* Al5PAs3Sb (R3m): LAK direction-averaged hole mass m_h (harmonic mean) 0.297 mₑ
* rock-salt ScN (Fm-3m), (110) surface, 6.3 Å film: DFT (PBEsol) E_vac − E_CBM 2.62 eV
* orthorhombic Ni2InSb (Pmn21, #31), (100) slab, 7.6 Å thick film: DFT (PBE) density of states within about 0.2 eV of the Fermi energy 0.489 states/eV per atom
* orthorhombic Ca3Ga8 (Immm, #71), Zn-for-Ga substitution (Zn_Ga) (site 2 of 4), 12.5% Zn substitution: revPBE density of states within about 0.4 eV of the Fermi energy 0.341 states/eV per atom
* tetragonal Ba2MoWO8 (I-4, #82): BLYP maximum zone-centre vibrational frequency of the computational cell 886.5 cm-1
* rhombohedral PtNiTe2 (R3m, #160): MACE-MPA-0 (machine-learned potential) volume 22.4 Å^3/atom
* tetragonal In2PAs (P-4m2, #115), neutral In-on-As antisite defect (In_As), 32 atoms per supercell, pure elements as reference: DFT (PBE) ΔE_f 2.31 eV
* tetragonal HfZrGe2S2 (P4mm, #99), neutral Hf-site vacancy (V_Hf), 24 atoms per supercell, pure elements as reference: TPSS (remark: doubtful: it includes the strain energy of another functional's geometry) ΔE_f 3.27 eV
* monoclinic HfO2 (P21/c, #14), (001) slab, 10.3 Å thick film: MS2 (remark: doubtful: it includes the strain energy of another functional's geometry) γ_surf 1.68 J/m2
* berndtite (SnS2) (P-3m1, #164), sheet, number of layers: 3: PBE+D3(BJ) mean nearest-neighbor separation 2.585 Å, separation of the outermost nuclei along the surface normal 14.61 Å, mean layer spacing 5.822 Å
* trigonal IrCo2 (P-3m1, #164), (11-20) slab, 6.6 Å thick film: DFT (PBE) density of states within about 0.2 eV of the Fermi energy 1.377 states/eV per atom, electron spin polarization in an energy window around E_F -33.38 %, largest single-site spin moment (m_max) 1.901 Bohr magnetons
* trigonal MgYAg (P31m, #157), neutral Ag-on-Y antisite defect (Ag_Y), periodic cell with 27 atoms: DFT (PBEsol) density of states within about 0.4 eV of the Fermi energy 0.788 states/eV per atom